DFT results

vdW-DF-C09 gives Nb3SrO6 (R3m, no. 160) a density of states within about 0.4 eV of the Fermi level of 0.441 states/eV per atom.

GGA-PBE predicts that ordered Si0.5Ge0.5O2 (C2221, no. 20) (remark: doubtful: it includes the strain energy of another functional's geometry) has an energy of formation of -2.19 eV per atom.

GGA-PBE predicts that the (111) face of fcc Cu (t_film = 10.3 Å) has a density of states within about 0.2 eV of the Fermi level of 0.316 states/eV per atom.

LDA+U gives a two-dimensional structure of tolbachite (CuCl2) (2 ML) a largest spin moment on one atom of 0.547 μB.